Computed values

- monoclinic hafnium oxide, Nb–F complex (Nb_Hf–F_i), charge 0, atom: Nb with 7 O at 1.90 to 2.26 Å, part of the defect: PBEsol ΔSCF on r2SCAN geometries (remark: such values missed their lab check, which had only other elements) Nb 3d binding energy minus that of niobium substituting for hafnium in charge state +1 -0.30 eV
- amorphous In-Ga-Zn oxide (In:Ga:Zn = 1:1:2), In atom (with a share of the trapped electrons; neighbours O at 2.12, 2.16, 2.30 and 2.32 Å; nearest metal Ga at 2.66 Å; 1.63 Å from the defect) at an O vacancy holding one H (charge -1; as H on metal; the missing O was bonded to 1 In, 1 Ga and 2 Zn; nearest metals In at 1.6 Å, Ga at 1.6 Å, Zn at 2.5 Å, Ga at 2.9 Å and Zn at 2.9 Å): LAK on r2SCAN geometries (remark: such values missed their lab check, which had only other elements; a learned potential made the glass; metals trap two of the electrons, and in HSE06 such forms are almost never as stable as charge +1; the sign means little, as η is near 1) C_Q (e²qQ/h) of ¹¹⁵In 205 MHz, EFG tensor asymmetry 0.93